Computed values

At the WC level, the tetragonal Fe₂CoNi(110) surface (P4/mmm, #123) (6.1 Å film) shows a DOS within ~0.2 eV of E_F of 0.905 states/eV per atom, a spin polarization around the Fermi energy of -59.30 % and a maximum spin magnetic moment on a single atom of 2.984 Bohr magnetons.